Computed values

(111)-oriented bixbyite In2O3 with a bare surface, C atom (bonded to 2 H, N and C; C-N 1.48 Å, C-C 1.52 Å) of intact adsorbed Hf(NEtMe)4, coverage = 0.56/nm2 | HSE06 ΔSCF on r²SCAN+rVV10 geometries (remark: not checked against measurements) | C 1s XPS peak shift in binding energy, referenced to C with bonds to 2 H, N and C in Hf(NEtMe)4 vapour 0.32 eV
2H-AlN, Zn_{Al}-Mg_{Al} pair, charge 0, spin 1, about Cs symmetry, nucleus: Mg with 4 N at 2.00 to 2.06 Å, part of the defect, 2.06 Å from the atom with the most spin | DD-PBE0 on HSE06 geometries (remark: the isotropic part lacks core polarization) | isotropic HFCC of magnesium-25 2.39 MHz | axial component b of the ²⁵Mg hyperfine tensor (A∥ = A_iso + 2b) -0.52 MHz
cristobalite-like GeSe2 in I-42d, Cu on Ge's site | r²SCAN+rVV10 (remark: this charge state isn't settled) | shortest Cu–Se bond length, q = 0 2.29 Å | copper displacement from the lattice site in the 0 charge state 1.09 Å | shortest Cu–Se bond length, q = -1 2.33 Å | copper displacement from the lattice site in the -1 charge state 0.22 Å
interstitial H atom in the vicinity of the a-La2O3/a-SiO2 interface, 1.8 Å from interface 2 in a-La2O3, bonded to 1 O for q = +1 and to 3 La for q = -1 | HSE (remark: one site in one model; a metastable level; the H stays a proton, with its electrons on the stack's own atoms; not converged with the cell's size; this method missed its lab check) | 0/-1 trap level above the valence band edge of amorphous La2O3 1.81 eV | energy from the 0/-1 transition level up to the amorphous La2O3 CBM 2.91 eV | 0/-1 trap level above the valence band edge of amorphous SiO2 3.95 eV | energy from the 0/-1 transition level up to the amorphous SiO2 CBM 3.53 eV